First-principles data

## 4H-carborundum, C-site In (In(C)), 4H, C(h) site, q = -1
GGA-PBEsol results
remark: from a small supercell, whose images affect the defect strongly
In–Si interatomic distance (3 closest Si neighbours): 2.26 Å
harmonic indium–silicon stretch constant for the 3 closest silicon atoms: 15.9 eV/Å²
4th shortest In–Si interatomic distance: 2.28 Å
In–Si stretching force constant for the 4th nearest Si atom: 14.6 eV/Å²

## gaseous AsMe2(iPr), name: isopropyldimethylarsine
ωB97M-V//ωB97X-D3(BJ) results
As 4p AO contribution to the ionized MO (vertical ionization): 60 %
C 2p AO contribution to the ionized MO (vertical ionization): 16 %
As 4s AO contribution to the ionized MO (vertical ionization): 12 %
H 1s AO contribution to the ionized MO (vertical ionization): 10 %
RMS radius of the vertically ionized orbital: 1.8 Å

## dissociation of adsorbed Ti(NH)Br2 into adsorbed Ti(NH)Br and Br on the N/Ti-terminated TiN(100) surface
rev-vdW-DF2 results
remark: this method puts whole depositions too far uphill
reaction energy with each species adsorbed separately: 0.89 eV

## F⁻ formation from gaseous ClF2 by electron-induced ion-pair dissociation, leaving ClF⁺
B2GP-PLYP-D3(BJ)//ωB97X-D3(BJ) results
remark: not checked against measurements
thermochemical reaction threshold ΔE(0 K): 9.85 eV

## a-InGaZnO (In:Ga:Zn = 3:1:2), O atom (of a hydroxyl; neighbours Zn at 1.94 Å (which has 4 O), In at 2.13 Å (6 O), In at 2.31 Å (5 O); H at 1.046 Å; 1.05 Å from the defect) at interstitial H (charge +1; as a hydroxyl; nearest metals Zn at 2.3 Å, Zn at 2.4 Å, In at 2.6 Å, In at 2.6 Å and In at 2.8 Å)
r2SCAN ΔSCF results
remark: a learned potential made the glass; without the cell's charged background, about 0.2 eV higher per unit of positive charge
XPS chemical shift ΔEb of the O 1s level relative to its mean in the defect-free film: 1.22 eV

## (001) surface of SnF4, reaction Sn* + F* + SiI4(g) → SnI* + SiFI3(g) at a top Sn atom (originally bonded to 6 F), A = 1.65 nm² per surface cell
rev-vdW-DF2//r2SCAN+rVV10 results
remark: not checked against measurements
reaction energy ΔE for taking up the ligand: -1.19 eV

## gas-phase electron-impact dissociative ionization e + CFI → CI⁺ + F + 2e
ωB97M-V//ωB97X-D3(BJ) results
thermochemical reaction threshold ΔE(0 K): 13.59 eV

## gas-phase reaction HfCp2Cl2 + Si(OH)(NH2)3 → Hf(OSi(NH2)3)Cp2Cl + HCl, second reactant: a molecular model of a silanol on nitride; surface modeled: silicon nitride
transition-state theory with Eckart tunneling on r2SCAN-D4//ωB97X-D3(BJ) results
remark: not checked against measurements; overstated, as the saddle lies below the reactants
common logarithm of the high-pressure limiting rate coefficient in cm³ molecule⁻¹ s⁻¹ at 100 °C: -15.8
common logarithm of the high-pressure limiting rate coefficient in cm³ molecule⁻¹ s⁻¹ at 200 °C: -16.0
common logarithm of the high-pressure limiting rate coefficient in cm³ molecule⁻¹ s⁻¹ at 300 °C: -16.1
common logarithm of the high-pressure limiting rate coefficient in cm³ molecule⁻¹ s⁻¹ at 400 °C: -16.1

## CoSi2 [Fm-3m], fluorite-type structure, in compression along [100], other stresses relaxed
r²SCAN results
deformation energy (0.8% compressive strain): 0.4 meV per atom
deformation energy (2% compressive strain): 2.4 meV per atom
deformation energy (4% compressive strain): 10.5 meV per atom
deformation energy (6% compressive strain): 26.0 meV per atom
deformation energy (8% compressive strain): 50.5 meV per atom
deformation energy (10% compressive strain): 86.3 meV per atom

## gas-phase reaction Hf(NMe2)4(NH3) → Hf(NMe2)4 + NH3
a collision-limit estimate on PBE0-D3(BJ) results
remark: not checked against measurements; at the collision or kT/h limit
common logarithm of an upper bound on the high-pressure-limit rate constant in s⁻¹ at 200 °C: 13.0

## P in place of one Cu atom 3.5 Å below the Al-terminated θ-CuAl2(001) surface
RPBE on rescaled rev-vdW-DF2 geometries results
remark: the same calculation in rev-vdW-DF2 missed its lab check on pure metals
substitutional impurity formation energy (μ_P set by gaseous PH3 minus 3/2 H2, μ_Cu by bulk solid Cu): 1.25 eV

## free-standing (101) slab of tetragonal (P42/nmc) ZrO2 with 5 cation layers, 4 adsorbed HF per face per 45 Å² surface unit cell, indices based on a 3.6 × 3.6 × 5.2 Å unit cell
one-shot HSE06 on r2SCAN+rVV10 orbitals and geometries results
remark: not checked against measurements; sensitive to the arrangement of H; the k-mesh can miss a band edge
ionisation energy (mean of both faces): 8.21 eV
χ (mean of both faces): 2.20 eV
theoretical band gap Eg (counting any surface states): 6.01 eV